{"compound": "Cu (111), bare", "system": "reaction [C6H6N]* + Si(NCO)4 → NCO* + [C6H6N]Si(NCO)3 at a full inhibitor layer of aniline (bound by aniline → C6H6N* + ½ H2; 5.4 per nm²), 1.48 nm² surface unit cell, gas-phase pressure of 10 Pa", "method": "transition-state theory on r²SCAN+rVV10", "remark": "not checked against measurements; a higher saddle may lie on the way; a surface atom is drawn up, over an unknown barrier; an unconfirmed saddle; with estimated vibrations", "activation energy for reaction out of the adsorbed state from the Arrhenius equation at 250 °C [eV]": 2.15, "log10 of the frequency factor for reaction of the adsorbed molecule in s⁻¹ at 250 °C": 11.8, "log10 k_fwd (k_fwd in s⁻¹, adsorbed reactant) at 250 °C": -8.9, "log10 of the backward rate constant (s⁻¹) at 250 °C": 3.8, "log10 of the reactive sticking probability at 250 °C": -23.4}